Calculated properties

[HSE06 (partly with r2SCAN force constants) + T-matrix and Boltzmann transport] 4H-silicon carbide, Fe_{C}, 4H polytype, quasi-cubic (k) C site, charge state +1, 1 unpaired electron, Fe relaxed off-site into an interstitial-beside-vacancy configuration, no free-carrier scattering, 1×10²⁰ cm⁻³, direction-averaged (remark: the same calculation in r2SCAN missed its lab check on dopants that give free carriers; the defect's scattering is probably a little low; leaves out scattering by the defect's spin or reorientation; may not be converged in the phonon mesh; from a small supercell, whose images affect the defect strongly): lattice thermal conductivity at 300 K (free paths limited by boundaries to 20 nm) = 22.5 W/(m K), lattice thermal conductivity at 300 K (free paths limited by boundaries to 100 nm) = 42.1 W/(m K), lattice thermal conductivity at 300 K (free paths limited by boundaries to 1000 nm) = 67.0 W/(m K)